[LDA] TiNi2Cu (I-4m2): atomic volume = 11.3 Å³ per atom
[MACE-MPA-0 (machine-learned potential)] In3SbSe2 (I4/mmm), uniaxial strain ε = +2.4% along [110]: total energy per atom referenced to zero strain = 3.209 meV per atom, longitudinal stress in uniaxial tension (+) or compression (−) = 1.524 GPa